First-principles data

* monoclinic indium gallium zinc oxide (space group P2/m), V_In-W_In complex, Ga and Zn ordered in rows, charge +1, spin 1/2, on the In site with 6 O at a mean 2.19 Å and the In site with 6 O at a mean 2.19 Å, about C1 symmetry, nucleus: Ga with 5 O at 1.87 to 2.16 Å, 4.78 Å from the atom with the most spin: hybrid DFT (HSE06) (remark: the isotropic part lacks core polarization) Fermi contact term for ⁶⁹Ga -3.31 MHz, axial hyperfine coupling constant b of ⁶⁹Ga (with A∥ = a + 2b) 0.22 MHz